Calculated properties

| Crystal | Symmetry | Case | Method | Remark | Result |
|---|---|---|---|---|---|
| O atom loss from gaseous RuO₃F₂ to form RuO₂F₂ | - | - | B2GP-PLYP-D3(BJ)//ωB97X-D3(BJ) | not checked against measurements | bond dissociation energy at 0 K 0.93 eV |
| ion-pair production in the gas phase (e + SiCl₂(OH)₂ → SiCl₂(OH)⁺ + OH⁻ + e) | - | - | r²SCAN-D4//ωB97X-D3(BJ) | not checked against measurements | thermochemical threshold energy at 0 K 11.42 eV |
| gallium arsenide | - | Fe interstitial (Feᵢ), defect charge +1, spin moment 3 μ_B, concentration 1·10²⁰ cm⁻³, neglecting scattering by free electrons and holes | r²SCAN + T-matrix and Boltzmann transport | this method missed its lab check on dopants that give free carriers; the defect's scattering is probably a little low; leaves out scattering by the defect's spin or reorientation | mean phonon-defect scattering rate (0.5 THz) 0.065 ns⁻¹; mean phonon-defect scattering rate (1 THz) 2.6 ns⁻¹; mean phonon-defect scattering rate (1.5 THz) 140 ns⁻¹; mean phonon-defect scattering rate (2 THz) 48 ns⁻¹; mean phonon-defect scattering rate (3 THz) 49 ns⁻¹; mean phonon-defect scattering rate (4 THz) 19 ns⁻¹ |
| polar Pca2₁ ZrO₂ containing Mg on 3.12% of cation sites together with compensating O-site vacancies on 1.56% of O sites | - | (001) layer strained biaxially by +3%, random alloy modelled by a single Zr₃₁MgO₆₃ SQS, no domain walls, long axis as 1 and polarization direction as 3, fluorite taken as the nonpolar reference | DFT (PBEsol) | not checked against measurements | elastic constant C11 162 GPa; elastic constant C22 315 GPa; elastic constant C33 314 GPa; elastic constant C23 96 GPa; elastic constant C13 50 GPa; elastic constant C12 30 GPa |
| ScAl7N8 | Cm | Mo on Al's site, an ordered alloy, on the 2a site with 4 N neighbours at a mean 1.91 Å | r²SCAN with HSE06 band edges | - | zero phonon line (electron capture at charge +2) 3.29 eV; relaxation energy (electron capture at charge +2) 0.62 eV; mean phonon energy (electron capture at charge +2) 88 meV; lower bound on the Huang Rhys factor (electron capture at charge +2) 7.1; classical barrier to nonradiative capture (electron capture at charge +2) 2.85 eV; emission width at 300 K (electron capture at charge +2) 0.57 eV |
| rutile TiO2 with 2 Ga for Ti and 1 O vacancy in 8 formula units | - | lowest arrangement found, (101) film clamped to the lattice of MoO2, space group P1, the ideal rutile cell's axes | DFT-LDA | not checked against measurements; for one orientation of the dopants | lattice constant a 4.575 Å; lattice constant b 4.815 Å; lattice constant c 2.911 Å; volume per formula unit 32.00 Å³; largest deviation of a cell angle from 90° 2.8 degrees |
| gas-phase ion-pair formation e⁻ + Ir(Me-amd)(cod) → Ir(cod)⁺ + Me-amd⁻ + e⁻ | - | Me-amd: N,N'-dimethylacetamidinato, cod: 1,5-cyclooctadiene | PBE0-D3(BJ)//ωB97X-D3(BJ) | not checked against measurements | thermochemical threshold energy at 0 K 8.95 eV |
| the reaction BH2OC(CH3)(CHC(CH3)(O))* → BHOC(CH3)(CHC(CH3)(O))* + H* on Mo(321) | - | - | RPBE//rev-vdW-DF2 | - | activation barrier from the adsorbed reactant 0.34 eV; energy of the transition state relative to the gas-phase reactant -1.49 eV |
| Gd-substituted Pbca ZrO₂ (antipolar orthorhombic), Gd/(all cations) = 6.25%, compensating O vacancy site fraction = 1.56% | - | epitaxially strained to the (001) plane of the polar phase at -1% biaxial strain, in its own lowest-energy orientation, single Zr₃₀Gd₂O₆₃ SQS | r²SCAN+rVV10 | - | mean Bader charge of Gd 2.19 e; mean Bader charge of Zr 2.69 e; mean Bader charge of O -1.35 e |
| sapphire (aluminum oxide) | - | Cu incorporated on the Al sublattice (Cu_Al), lowest-energy configuration for each charge state | DD-r²SCAN | not checked against measurements | transition level above valence band (-1/-2) 6.65 eV; pressure coefficient of the transition level's height above the valence band (-1/-2) 26 meV/GPa; pressure coefficient of the transition level's depth below the conduction band (-1/-2) 25 meV/GPa |
| silicon | - | defect pair of a native Si interstitial and a Bi substitutional (Siᵢ–Bi_Si), charge +1, atom: Bi with 4 Si at 2.62 to 2.66 Å, part of the defect | HSE06 ΔSCF on r²SCAN geometries | such values missed their lab check, which had only other elements; one k-point can split like atoms by about 0.3 eV; the frozen core may make Bi's shifts too large | core-level Bi 4f binding-energy shift (relative to Bi on Si's site at charge +1) -0.28 eV |
| the gas-phase ion-pair formation e⁻ + MoO(Me-amd)2 → MoO(Me-amd)⁺ + Me-amd⁻ + e⁻ | - | Me-amd: N,N'-dimethylacetamidinato | ωB97M-V//ωB97X-D3(BJ) | not checked against measurements | thermochemical threshold energy at 0 K 9.24 eV |